{"formula": "N on O's site near the interface of amorphous SiO2 on amorphous InGaZnO4", "case": "2.5 Å into the amorphous InGaZnO4 from interface 1, at a site bonded to 1 Ga + 1 In + 1 Zn", "xc": "HSE06", "remark": "one site in one model; the glass itself may hold the carrier; includes a wider rearrangement of the stack; not converged with the cell's size; this method missed its lab check; includes rebonding", "mass-weighted distortion ΔQ (+2/-1) [amu^½ Å]": 28.2}
{"formula": "Ga1 N1", "case": "substitutional Fe impurity at the Ga site next to a N vacancy, net spin moment: 4 μB for charge 0, 3 μB for charge -1", "xc": "DD-r²SCAN", "total mass-weighted distortion ΔQ (0/-1) [amu^½ Å]": 3.40, "ΔR_max between charge states 0 and -1 [Å]": 0.37}
{"formula": "monoclinic ZrO₂", "case": "substitutional Ir impurity at the Zr site, net spin moment: 0 μB for charge -1, 1 μB for charge -2", "xc": "HSE06", "remark": "one charge is never the lowest (negative U)", "total mass-weighted distortion ΔQ (-1/-2) [amu^½ Å]": 15.72, "ΔR_max between charge states -1 and -2 [Å]": 1.06}
{"formula": "vacant oxygen site near the boundary between the Al₂O₃ overlayer and arsenic-terminated In₀.₅Ga₀.₅As(001)", "case": "depth 5.2 Å into a-Al₂O₃ above interface 1, the upper In₀.₅Ga₀.₅As(001) face with As termination, bonded to 3 Al", "xc": "HSE06", "remark": "one site in one model; one charge is only metastable; the glass itself may hold the carrier; not converged with the cell's size; a lower structure may be missing; this method missed its lab check; includes rebonding", "mass-weighted distortion ΔQ (+2/0) [amu^½ Å]": 14.6}
{"formula": "β-Si₃N₄", "case": "substitutional C impurity at the Si site next to a substitutional C impurity at the Si site, overall spin moment 0 μB when the defect charge is 0, 1 μB when it is -1, metastable arrangement when it is -1", "xc": "r2SCAN", "remark": "one charge is never the lowest (negative U); the pair isn't bound at some charges", "total mass-weighted distortion ΔQ (0/-1) [amu^½ Å]": 1.01, "ΔR_max between charge states 0 and -1 [Å]": 0.19}
{"formula": "Al1 As1", "case": "As vacancy, net spin moment: 1 μB for charge +2, 0 μB for charge +1", "xc": "DD-r²SCAN", "remark": "one charge is never the lowest (negative U)", "total mass-weighted distortion ΔQ (+2/+1) [amu^½ Å]": 4.19, "ΔR_max between charge states +2 and +1 [Å]": 0.35}
{"formula": "As1 Ga1", "case": "substitutional S impurity at the As site next to an As vacancy, net spin moment: 0 μB for charge 0, 1 μB for charge -1", "xc": "HISS", "remark": "the same atoms are lower as another defect; it has rearranged away from the named sites", "total mass-weighted distortion ΔQ (0/-1) [amu^½ Å]": 17.98, "ΔR_max between charge states 0 and -1 [Å]": 1.85}
{"formula": "C", "sg": "Fd-3m", "case": "interstitial C, net spin 0 μB at charge 0 and 1 μB at charge -1", "xc": "HISS", "remark": "the spin is unsure; may be a broken-symmetry spin state", "total mass-weighted distortion ΔQ (0/-1) [amu^½ Å]": 0.24, "ΔR_max between charge states 0 and -1 [Å]": 0.02}
{"formula": "zinc-blende ZnS", "sg": "F-43m", "case": "substitutional Sc impurity at the Zn site, net spin moment: 0 μB for charge +1, 1 μB for charge 0", "xc": "DD-r²SCAN", "total mass-weighted distortion ΔQ (+1/0) [amu^½ Å]": 1.64, "ΔR_max between charge states +1 and 0 [Å]": 0.08}
{"formula": "Al1 N1", "case": "substitutional Ge impurity at the Al site next to a N vacancy, net spin moment: 0 μB for charge +2, 1 μB for charge +1", "xc": "HISS", "total mass-weighted distortion ΔQ (+2/+1) [amu^½ Å]": 2.82, "ΔR_max between charge states +2 and +1 [Å]": 0.38}
{"formula": "alpha-quartz SiO2", "sg": "P3221", "case": "B on Si's site next to P on Si's site, net spin 1 μB at charge -1 and 0 μB at charge -2, in a metastable form at charge -2", "xc": "DD-r²SCAN", "remark": "one charge is never the lowest (negative U); the pair isn't bound at some charges", "total mass-weighted distortion ΔQ (-1/-2) [amu^½ Å]": 4.48, "ΔR_max between charge states -1 and -2 [Å]": 0.61}
{"formula": "monoclinic HfO₂", "case": "substitutional W impurity at the Hf site next to a Hf vacancy, net spin moment: 2 μB for charge +2, 1 μB for charge +1", "xc": "r2SCAN", "remark": "the same atoms are lower as another defect; the pair isn't bound at some charges", "total mass-weighted distortion ΔQ (+2/+1) [amu^½ Å]": 3.67, "ΔR_max between charge states +2 and +1 [Å]": 0.28}